First-principles data

Compound; Symmetry; System; Functional; Specific surface energy [J/m^2]
hexagonal Zr5Sn4; P6_3/mcm, no. 193; (0001) facet; r²SCAN; 1.53